DFT results

tetragonal Sr3MnO5 [P4/mmm, #123]
functional: r²SCAN+U
magnetic moment: 0.00 μB per atom

triclinic Ag4MnO3S [P1, #1]
functional: r²SCAN+rVV10
remark: the magnetic order is undecided
magnetic moment: 0.03 μB per atom

rhombohedral MnFe2TcO6 [R3, #146]
functional: r²SCAN+U
magnetic moment: 0.20 μB per atom

orthorhombic KAl23O34 [Amm2, #38]
functional: HSE06
magnetic moment: 0.00 μB per atom